Computed values

With r2SCAN+rVV10, we obtain for hexagonal RbBeAs (rubidium beryllium arsenide) in P63/mmc a heat of formation of -0.50 eV per atom.